First-principles data

* antifluorite Li2Te in Fm-3m, +2.25% uniaxial strain along [001], other dimensions held: PBE average nearest-neighbor distance 2.842 angstrom, minimum first-shell coordination distance d_min of Li 2.842 angstrom, longest Li bond length in the first coordination shell 2.842 angstrom